Computed values

With r2SCAN, we obtain for Sb substituting for Te in CdHgSTe [R3m] (1 in 7) (remark: doubtful) a net spin moment of the cell of 0.250 μB and a largest spin moment on one atom of 0.047 μB. With PBEsol, we obtain for oxygen-site nitrogen (N_{O}) (site 2 of 3) in GeSi2O6 [C2, no. 5] (16.7% N substitution) a net spin moment of the cell of 1 μB and a largest spin moment on one atom of 0.557 μB. With PBE, we obtain for a neutral vacancy on the titanium sublattice (V_{Ti}) in rutile (TiO2) (periodic cell with 24 atoms) a net spin moment of the cell of 4.001 μB and a largest spin moment on one atom of 0.761 μB. Calculations on a neutral vacancy on the arsenic sublattice (V_{As}) in AsSbSe3 [Pnma, no. 62] (periodic cell with 40 atoms) with rVV10 (remark: doubtful: the moment doesn't fit the electron count, so bands are partly filled on this k-mesh) yield a net spin moment of the cell of 0.685 μB and a largest spin moment on one atom of 0.123 μB. With PBE+D3, we obtain for Sb substituting for Ge in Ge2SiN4 [I-42d] (1 in 8) (remark: doubtful: the moment doesn't fit the electron count, so bands are partly filled on this k-mesh) a net spin moment of the cell of 0.626 μB and a largest spin moment on one atom of 0.134 μB. Calculations on Cl substituting for O in tetragonal scheelite BiVO4 [I41/a] (12.5% Cl) with PBEsol+U yield a net spin moment of the cell of 1 μB and a largest spin moment on one atom of 1.003 μB. Calculations on sulfur-site phosphorus (P_{S}) in HfSSe [P-3m1, no. 164] (12.5% P substitution) with PBEsol (remark: doubtful) yield a net spin moment of the cell of 0.167 μB and a largest spin moment on one atom of 0.057 μB. Calculations on a neutral vacancy on the boron sublattice (V_{B}) in SrB6 [Pm-3m, no. 221] (periodic cell with 56 atoms) with PBEsol (remark: doubtful: the cell isn't fully relaxed) yield a net spin moment of the cell of 0.113 μB and a largest spin moment on one atom of 0.035 μB. With PBE, we obtain for a neutral vacancy on the selenium sublattice (V_{Se}) in MnSe [R-3m, no. 166] (periodic cell with 28 atoms) a net spin moment of the cell of 0.000 μB and a largest spin moment on one atom of 4.040 μB. Calculations on a neutral K vacancy in KBiF6 [Ia-3] (32-atom cell) with PBE+D3(BJ) yield a net spin moment of the cell of 1 μB and a largest spin moment on one atom of 0.070 μB. Calculations on indium-site titanium (Ti_{In}) in CsRbLiInCl6 [F-43m, no. 216] (1 out of 4) with PBEsol (remark: doubtful) yield a net spin moment of the cell of 0.998 μB. Calculations on neutral molybdenum on the selenium site (Mo_{Se}) in WMoS2Se2 [P-6m2, no. 187] (periodic cell with 24 atoms) with rev-vdW-DF2 yield a net spin moment of the cell of 2 μB and a largest spin moment on one atom of 1.540 μB. With LDA, we obtain for neutral sulfur on the gallium site (S_{Ga}) (next to 1 Ga and 3 Se) in Ga2SeS [P-6m2, no. 187] (periodic cell with 32 atoms) a net spin moment of the cell of 1 μB and a largest spin moment on one atom of 0.504 μB. With PBE, we obtain for a neutral vacancy on the aluminum sublattice (V_{Al}) (site 2 of 3) in InAl3N4 [P3m1, no. 156] (periodic cell with 32 atoms) (remark: doubtful: the moment doesn't fit the electron count, so bands are partly filled on this k-mesh) a net spin moment of the cell of 2.75 μB and a largest spin moment on one atom of 0.234 μB. With LDA, we obtain for aluminum-site lead (Pb_{Al}) in LaYAl2O6 [R32, no. 155] (1 out of 8) a net spin moment of the cell of 1 μB and a largest spin moment on one atom of 0.139 μB. Calculations on a neutral vacancy on the gallium sublattice (V_{Ga}) (site 3 of 3) in Ga3Al3P5As [P3m1, no. 156] (periodic cell with 36 atoms) with r2SCAN (remark: doubtful: the moment doesn't fit the electron count, so bands are partly filled on this k-mesh) yield a net spin moment of the cell of 0.893 μB and a largest spin moment on one atom of 0.107 μB. With PBE, we obtain for a neutral Rh vacancy in spinel MgRh2O4 [Fd-3m] (28-atom cell) (remark: doubtful) a net spin moment of the cell of 0.904 μB. Calculations on a neutral vacancy on the aluminum sublattice (V_{Al}) in InSc2AlN4 [P-4m2, no. 115] (periodic cell with 32 atoms) with r2SCAN yield a net spin moment of the cell of 0.999 μB and a largest spin moment on one atom of 0.171 μB. Calculations on silicon-site aluminum (Al_{Si}) (site 1 of 2) in ScSi2TaO8 [I-4m2, no. 119] (25% Al substitution) with LDA (remark: doubtful: the moment doesn't fit the electron count, so bands are partly filled on this k-mesh) yield a net spin moment of the cell of 0.833 μB and a largest spin moment on one atom of 0.126 μB. Calculations on magnesium-site sodium (Na_{Mg}) in MgIn2S4 [I41/amd, no. 141] (1 out of 4) with r2SCAN yield a net spin moment of the cell of 1 μB and a largest spin moment on one atom of 0.119 μB. Calculations on a neutral vacancy on the aluminum sublattice (V_{Al}) (next to 3 As and 1 P) in Al2PAs [R3m, no. 160] (+1% biaxial strain in the (0001) plane (cubic {111}), 64-atom supercell) with PBEsol (remark: doubtful: the moment doesn't fit the electron count, so bands are partly filled on this k-mesh) yield a net spin moment of the cell of 1.498 μB and a largest spin moment on one atom of 0.186 μB. With PBEsol, we obtain for a neutral vacancy on the gallium sublattice (V_{Ga}) (4-fold site) in beta-Ga2O3 [C2/m, no. 12] (periodic cell with 30 atoms) a net spin moment of the cell of 3 μB and a largest spin moment on one atom of 0.614 μB. Calculations on indium-site magnesium (Mg_{In}) in InFe3O6 [R3, no. 146] (1 out of 4) with optB88-vdW yield a net spin moment of the cell of 19 μB and a largest spin moment on one atom of 3.652 μB. With LDA, we obtain for molybdenum-site iron (Fe_{Mo}) in WMoSe2Te2 [Pm, no. 6] (1 out of 4) a net spin moment of the cell of 1.977 μB and a largest spin moment on one atom of 1.389 μB. With PBE, we obtain for Sn substituting for In in InAl2P2As [P3m1] (1 in 4) (remark: doubtful) a net spin moment of the cell of 0.442 μB and a largest spin moment on one atom of 0.052 μB. Calculations on neutral aluminum on the arsenic site (Al_{As}) (next to 4 Al) in InAl2PAs2 [Imm2, no. 44] (periodic cell with 30 atoms) with RPBE+D3 yield a net spin moment of the cell of 1.984 μB and a largest spin moment on one atom of 0.174 μB. Calculations on silicon-site aluminum (Al_{Si}) (site 1 of 3) in SnGe2Si3N8 [Pm, no. 6] (1 out of 6) with optB86b-vdW (remark: doubtful: the moment doesn't fit the electron count, so bands are partly filled on this k-mesh) yield a net spin moment of the cell of 0.803 μB and a largest spin moment on one atom of 0.175 μB. With mBJ, we obtain for a neutral vacancy on the niobium sublattice (V_{Nb}) (site 2 of 2) in LaYNb2O8 [C2, no. 5] (periodic cell with 24 atoms) a net spin moment of the cell of 1 μB and a largest spin moment on one atom of 0.463 μB. Calculations on N substituting for O in wurtzite ZnO [P63mc] (4.17% N) with PBE yield a net spin moment of the cell of 0.998 μB and a largest spin moment on one atom of 0.388 μB. With PBE+D3(BJ), we obtain for silicon-site bismuth (Bi_{Si}) (site 1 of 2) in GeSi5N8 [I-4, no. 82] (1 out of 10) a net spin moment of the cell of 0.981 μB and a largest spin moment on one atom of 0.182 μB. Calculations on calcium-site cobalt (Co_{Ca}) (4-fold site) in orthorhombic Ca2Si [Pnma, no. 62] (1 out of 16) with revPBE (remark: doubtful: the moment doesn't fit the electron count, so bands are partly filled on this k-mesh) yield a net spin moment of the cell of 2.849 μB and a largest spin moment on one atom of 1.618 μB. With LDA, we obtain for Se substituting for Br in RbBr [P4/mmm] (under +1% of biaxial strain in the (001) plane, 25% Se) a net spin moment of the cell of 1 μB and a largest spin moment on one atom of 0.465 μB.